formula, case, theory, remark, Al 2p core-level shift relative to the same atom in the defect-free structure [eV]
amorphous Al2O3 film on amorphous In3GaZn2O8, Al atom (bonded to 3 O at 1.71 to 1.77 Å and 1 N at 1.91 Å; bonded to the added N; 0.4 Å into the amorphous Al2O3 from the interface) at an O vacancy with added N (charge +3; spin moment 2 μB; 1.1 Å into the amorphous In3GaZn2O8 from the interface) in a stack, HSE06 ΔSCF, atoms' shifts narrowly missed their lab check; one small model of the interface; the mean of any spin-split line; includes a wider rearrangement of the stack; atoms move off their sites; the frozen core made Al's shifts 12% off in test molecules, 1.08